Simulation summary

| Compound | Symmetry | System | measured | Method | Result |
|---|---|---|---|---|---|
| SrAl4O7 | C2/c | Ni substituting for Al (site 1 of 2), 1 in 8 | - | hybrid DFT (HSE06) | lattice constant a 13.16 Å; lattice constant b 9.066 Å; lattice constant c 5.552 Å; mean distance from the doped site to its 4 nearest neighbours 1.848 Å; change in volume per atom 0.933 % |
| Ti4Co | I4/m | Ir substituting for Co, 1 in 5 | - | DFT (r2SCAN) | lattice constant a 7.101 Å; lattice constant c 3.065 Å; mean distance from the doped site to its 8 nearest neighbours 2.642 Å; change in volume per atom 1.043 % |
| Ba2Ca2SbBiS | I4mm, No. 107 | - | - | DFT (r2SCAN) | lattice constant a 5.268 Å; lattice constant c 18.17 Å; density 4.728 g/cm³; mean distance to the nearest neighbour 3.028 Å; shortest distance between two atoms 2.634 Å |
| HfCoIn5 | P4/mmm, No. 123 | - | - | DFT (r2SCAN) | lattice constant a 4.466 Å; lattice constant c 7.262 Å |
| Sr2Rh5Zn5 | Pmmm, No. 47 | - | - | DFT (PBEsol) | lattice constant a 4.017 Å; lattice constant b 5.531 Å; lattice constant c 9.199 Å |
| Zn4SnGeO8 | I-4m2, No. 119 | Cd_{Zn}, 1 in 8 | - | DFT (PBEsol) | lattice constant a 6.074 Å; lattice constant c 8.553 Å; mean distance from the doped site to its 6 nearest neighbours 2.248 Å; change in volume per atom 2.544 % |
| trirutile ZnTa2O6 | - | Ir_{Zn}, 1 in 4 | - | DFT (r2SCAN) | lattice constant a 4.758 Å; lattice constant c 9.142 Å; mean distance from the doped site to its 6 nearest neighbours 2.079 Å; change in volume per atom 0.295 % |
| Rb2AgBiCl6 | I4/m | S substituting for Cl (4-fold site), 1 in 18 | - | DFT (r2SCAN) | lattice constant a 7.361 Å; lattice constant c 10.99 Å; mean distance from the doped site to its 2 nearest neighbours 2.474 Å; change in volume per atom -1.282 % |
| Sc3Ru2Ir | - | (10-10) surface slab, about 8 Å thick ({211} on the underlying cubic axes) | - | DFT (PBEsol) | lattice constant a 4.487 Å; lattice constant b 10.97 Å; mean distance to the nearest neighbour 2.631 Å; height between the outermost atoms 6.439 Å |
| epsilon-In2S3 | - | Ag_{In}, 1 in 16 | - | DFT (r2SCAN) | lattice constant a 6.593 Å; lattice constant c 17.71 Å; mean distance from the doped site to its 6 nearest neighbours 2.609 Å; change in volume per atom -0.345 % |
| Ti2Ag | I4/mmm, No. 139 | - | a = 2.96, c = 11.85 Å (MoSi2 type (C11b), converted to the accepted unit cell) | DFT (r2SCAN) | lattice constant a 2.933 Å; lattice constant c 11.91 Å; density 6.600 g/cm³; mean distance to the nearest neighbour 2.830 Å; shortest distance between two atoms 2.789 Å |
| CdGaAsS | R3m | - | - | hybrid DFT (HSE06) | lattice constant a 4.062 Å; lattice constant c 20.22 Å; density 4.984 g/cm³; mean distance to the nearest neighbour 2.424 Å; mean distance from Ga to its 4 nearest neighbours 2.435 Å |
| Nb3V4Sn2 | P-3m1, No. 164 | - | - | DFT (r2SCAN) | lattice constant a 4.523 Å; lattice constant c 8.342 Å; density 8.089 g/cm³; mean distance to the nearest neighbour 2.655 Å; shortest distance between two atoms 2.463 Å |
| Pd2Ge | P31m, No. 157 | Bi_{Ge} (site 1 of 2), 1 in 9 | - | DFT (r2SCAN) | lattice constant a 6.851 Å; lattice constant c 3.438 Å; mean distance from the doped site to its 9 nearest neighbours 2.707 Å; change in volume per atom 3.304 % |
| VCr3 | P4/mmm | Nb substituting for V, 1 in 8 | - | DFT (r2SCAN) | lattice constant a 4.064 Å; lattice constant c 2.876 Å; mean distance from the doped site to its 8 nearest neighbours 2.530 Å; change in volume per atom 1.423 % |
| Au9Sn | C2/m, No. 12 | - | - | DFT (r2SCAN) | lattice constant a 9.416 Å; lattice constant b 4.191 Å; lattice constant c 9.170 Å; density 17.36 g/cm³; mean distance to the nearest neighbour 2.898 Å; β of the conventional cell 91.64 ° |